Within r2SCAN+rVV10, a GaS/phosphorene van der Waals heterostructure is found to have an interlayer adhesion energy of 15.18 meV Å⁻², a d<sub>interlayer</sub> of 3.511 Å and an interface dipole Δ of -0.059 eV. Within r2SCAN+rVV10, PtSeS on PtSe2 is found to have an interlayer adhesion energy of 15.22 meV Å⁻², a d<sub>interlayer</sub> of 3.33 Å and an interface dipole Δ of 0.155 eV.